Computed values

r2SCAN run on W2TaKO9 (space group C2) finished: density = 6.52 g/cm^3, formation energy ΔEcp relative to the most competing phases = -1 meV per atom, cohesive energy per atom = 6.44 eV/atom
r2SCAN run on RbBF4 (space group F-43m) finished: density = 2.88 g/cm^3, formation energy ΔEcp relative to the most competing phases = 35 meV per atom, cohesive energy per atom = 4.96 eV/atom
r²SCAN+rVV10 run on VO4Cl (space group P21) finished: density = 3.16 g/cm^3, formation energy ΔEcp relative to the most competing phases = 200 meV per atom, cohesive energy per atom = 4.25 eV/atom
r2SCAN run on MoHgO4 (space group C2/c) finished: density = 7.24 g/cm^3, formation energy ΔEcp relative to the most competing phases = -63 meV per atom, cohesive energy per atom = 4.49 eV/atom